{"formula": "Ba2C2Br", "sg": "C2/c", "case": "on the lattice of Ba2C2I", "xc": "SG4", "density of states within about 0.2 eV of the Fermi level [states/eV per atom]": 0.472}
{"formula": "Ti7Mn2", "sg": "C2/m", "xc": "vdW-DF-C09", "density of states within about 0.2 eV of the Fermi level [states/eV per atom]": 1.046}
{"formula": "Sr3Cu2O5", "sg": "Cmmm, No. 65", "xc": "DFT (r2SCAN)", "density of states within about 0.2 eV of the Fermi level [states/eV per atom]": 0.213}
{"formula": "PtAgCuAl", "sg": "Pmmm, No. 47", "case": "+0.75% shear strain between [010] and [100]", "xc": "DFT (r2SCAN)", "density of states within about 0.2 eV of the Fermi level [states/eV per atom]": 0.350, "mean Fermi velocity [10⁵ m/s]": 7.555, "energy relative to the unstrained cell [meV/atom]": 0.249, "shear stress [GPa]": 0.737}